Computed values

compound & symmetry & system & method & remark & result \\
\hline
Cu & Fm-3m & Al-Cl pair (Al on Cu's site and Cl on Cu's site), 108-site supercell, 3.77 Å apart, on lattice sites 3.57 Å apart, sharing 4 host neighbours & DFT (r2SCAN) & this method missed its lab check on indium's pairs in Cu and Ag & binding energy (positive for attraction) 0.005 eV \\
Ag & Fm-3m & In-Pd pair (In on Ag's site and Pd on Ag's site), 108-site supercell, 5.04 Å apart, on lattice sites 5.03 Å apart, sharing 2 host neighbours & DFT (r2SCAN) & this method missed its lab check on indium's pairs in Cu and Ag; may not be converged with the k-mesh & binding energy (positive for attraction) -0.011 eV \\
Al & Fm$\bar{3}$m & interstitial O paired with W substituting for Al, supercell of 108 sites, pair distance 3.44 Å, 2 shared host neighbours, O with 4 neighbouring Al & RPBE on rescaled r2SCAN geometries & not checked against measurements; takes r2SCAN's k-mesh correction, which is too large for this functional; may not be converged with the k-mesh & binding energy (positive for attraction) 0.036 eV \\
one W atom on free-standing monolayer h-BN with a six-atom hole (one ring) whose 6 rim atoms each carry one H & - & - & RPBE on r2SCAN+rVV10 geometries & the same calculation in r2SCAN+rVV10 missed its lab check; a lower state that displaces an atom of the sheet isn't counted & E$_{bind}$ at the most favourable binding site, free-atom reference, positive when bound 0.01 eV; ΔE$_{min}$ (ref. adatom on pristine sheet) -0.13 eV \\